First-principles data

Calculations on the recoil ejection of F from the surface of Si(100)-(2×1), with one Cl on each dimer atom, then modified (Cl replaced by F: 5.1 per nm²) (kick along the outward normal to the F atom, which has 1 F-Si bond to the surface and lies 0.42 Å below the highest atom, 1.18 nm² cell at 0 K) with PBEsol on r2SCAN geometries (remark: the same calculation in r2SCAN missed its lab check on differences between elements' cohesive energies) yield a single-point removal energy of neutral F with no geometry optimization of 6.09 eV.